Computed values

[r2SCAN, harmonic] hexagonal KAgS (No. 194), element: K: root-mean-square displacement of K along one axis at 298 K by r2SCAN = 0.138 Å
[r2SCAN, harmonic] hexagonal KCdP (No. 187), element: K: root-mean-square displacement of K along one axis at 298 K by r2SCAN = 0.151 Å